With RPBE + defect scattering theory, we obtain for an O–vacancy defect pair (Oᵢ–Vac(Al)) in Al₃Ta (I4/mmm) (vacancy on the 2b Al site, D022 structure) (remark: not checked against measurements; only the initial slope, as a whole at.% may add far less; spin-orbit coupling would change it; probably only metastable against splitting into two defects) a Δρ0,avg/c in the dilute limit of 173 μΩ cm per at.%. With r2SCAN + defect scattering theory, we obtain for an O–vacancy defect pair (Oᵢ–Vac(Ca)) in Al₄Ca (I4/mmm) (remark: not checked against measurements) a Δρ0,avg/c in the dilute limit of 39.4 μΩ cm per at.%, a Δρ0,a/c in the dilute limit of 23.5 μΩ cm per at.% and a c-axis residual resistivity per atomic percent in the dilute limit of 71.3 μΩ cm per at.%. With RPBE + defect scattering theory, we obtain for an O–vacancy defect pair (Oᵢ–Vac(Ca)) in CaSi (Cmcm) (in a hole beside the vacant site) (remark: not checked against measurements) a Δρ0,avg/c in the dilute limit of 55.7 μΩ cm per at.%. Calculations on a C–vacancy defect pair (Cᵢ–Vac(Si)) in TiSi₂ (Fddd) (with a the shortest axis and c the longest) with r2SCAN + defect scattering theory (remark: not checked against measurements) yield a Δρ0,avg/c in the dilute limit of 23.7 μΩ cm per at.%, a Δρ0,a/c in the dilute limit of 20.9 μΩ cm per at.%, a b-axis residual resistivity per atomic percent in the dilute limit of 24.3 μΩ cm per at.% and a c-axis residual resistivity per atomic percent in the dilute limit of 25.8 μΩ cm per at.%. With LAK + defect scattering theory, we obtain for interstitial O next to a vacancy of Al in Al3Ir (P63/mmc) (vacancy on the 4f Al site) (remark: not checked against measurements; the lattice has imaginary phonons in one or more functionals; may not be converged with the cell's size; a host atom left its site as it relaxed) a Δρ0,avg/c in the dilute limit of 64.4 μΩ cm per at.%. With RPBE + defect scattering theory, we obtain for interstitial B next to a vacancy of Ti in TiSi (Pnma) (remark: not checked against measurements; only the initial slope, as a whole at.% may add far less; only metastable, as the same atoms are lower as a pair) a Δρ0,avg/c in the dilute limit of 58.0 μΩ cm per at.%. With RPBE + defect scattering theory, we obtain for a N–vacancy defect pair (Nᵢ–Vac(Al)) in Al₆Re (Cmcm) (vacancy on the 8f Al site, in a hole beside the vacant site) (remark: not checked against measurements; only the initial slope, as a whole at.% may add far less; only metastable, as the same atoms are lower as a pair) a Δρ0,avg/c in the dilute limit of 93.6 μΩ cm per at.%. With r2SCAN + defect scattering theory, we obtain for O at a vacancy of Pt near Pt on Al's site in PtAl (P2₁3) (remark: not checked against measurements; only the initial slope, as a whole at.% may add far less) a residual resistivity per atomic percent in the dilute limit of 202 μΩ cm per at.%. With LAK + defect scattering theory, we obtain for a N–vacancy defect pair (Nᵢ–Vac(Al)) in Al₂Sc (Fd3̄m) (remark: not checked against measurements) a residual resistivity per atomic percent in the dilute limit of 39.0 μΩ cm per at.%. With r2SCAN + defect scattering theory, we obtain for interstitial O next to a vacancy of Al in Pd2Al3 (P-3m1) (vacancy on the 1a Al site) (remark: not checked against measurements; only metastable, as the same atoms are lower as a pair) a Δρ0,avg/c in the dilute limit of 33.5 μΩ cm per at.%, a Δρ0,a/c in the dilute limit of 27.6 μΩ cm per at.% and a c-axis residual resistivity per atomic percent in the dilute limit of 45.4 μΩ cm per at.%. With r2SCAN + defect scattering theory, we obtain for an O–vacancy defect pair (Oᵢ–Vac(Ni)) in Ni₅Al₃ (Cmmm) (vacancy on the 2a Ni site, with the a axis shorter than b) (remark: not checked against measurements) a Δρ0,avg/c in the dilute limit of 31.9 μΩ cm per at.%, a Δρ0,a/c in the dilute limit of 24.5 μΩ cm per at.%, a b-axis residual resistivity per atomic percent in the dilute limit of 40.7 μΩ cm per at.% and a c-axis residual resistivity per atomic percent in the dilute limit of 30.5 μΩ cm per at.%. With LAK + defect scattering theory, we obtain for the rearranged defect that replaces one Au with N in AuAl (P2₁/m) (cell with β = 92°) (remark: not checked against measurements; less reliable, as a host atom has left its site) a Δρ0,avg/c in the dilute limit of 26.6 μΩ cm per at.%. With PBEsol + defect scattering theory, we obtain for a B–vacancy defect pair (Bᵢ–Vac(Mo)) in MoSi₂ (I4/mmm) (in a hole beside the vacant site) (remark: not checked against measurements; only the initial slope, as a whole at.% may add far less) a Δρ0,avg/c in the dilute limit of 382 μΩ cm per at.%. With PBEsol + defect scattering theory, we obtain for interstitial Cl in RhSi (P213) (remark: not checked against measurements; only the initial slope, as a whole at.% may add far less; may not be converged with the cell's size; less reliable, as a host atom has left its site; another form may be the real one) a residual resistivity per atomic percent in the dilute limit of 608 μΩ cm per at.%. Calculations on an O–vacancy defect pair (Oᵢ–Vac(Al)) in ScAl (Pm3̄m) with r2SCAN + defect scattering theory (remark: not checked against measurements) yield a residual resistivity per atomic percent in the dilute limit of 19.8 μΩ cm per at.%. With RPBE + defect scattering theory, we obtain for an O–vacancy defect pair (Oᵢ–Vac(Al)) in Al₂Ti (Cmmm) (vacancy on the 4j Al site, with the a axis shorter than b) (remark: not checked against measurements) a Δρ0,avg/c in the dilute limit of 40.3 μΩ cm per at.%. Calculations on interstitial C next to a vacancy of Rh in Rh2Si (Pnma) (vacancy on the 4c Rh site whose nearest neighbor is Si at 2.47 Å) with LAK + defect scattering theory (remark: not checked against measurements) yield a Δρ0,avg/c in the dilute limit of 63.4 μΩ cm per at.%. With PBEsol + defect scattering theory, we obtain for interstitial N next to a vacancy of Al in Al3Zr (I4/mmm) (vacancy on the 4e Al site, D023 structure) (remark: not checked against measurements) a Δρ0,avg/c in the dilute limit of 36.8 μΩ cm per at.%. Calculations on one extra Lu atom in Al₂Lu (Fd3̄m) (having taken the site of one Al, which it pushed off) with RPBE + defect scattering theory (remark: not checked against measurements; less reliable, as a host atom has left its site) yield a residual resistivity per atomic percent in the dilute limit of 49.4 μΩ cm per at.%. With LAK + defect scattering theory, we obtain for a C–vacancy defect pair (Cᵢ–Vac(Zr)) in Zr₃Al (Pm3̄m) (remark: not checked against measurements; probably only metastable against splitting into two defects) a residual resistivity per atomic percent in the dilute limit of 52.8 μΩ cm per at.%. With r2SCAN + defect scattering theory, we obtain for the rearranged defect that began as N on Zr's site in Zr4Al3 (P6/mmm) (begun on the 2e Zr site) (remark: not checked against measurements; a host atom left its site as it relaxed; it's magnetic in only some functionals) a Δρ0,avg/c in the dilute limit of 49.5 μΩ cm per at.%, a Δρ0,a/c in the dilute limit of 55.8 μΩ cm per at.% and a c-axis residual resistivity per atomic percent in the dilute limit of 37.0 μΩ cm per at.%.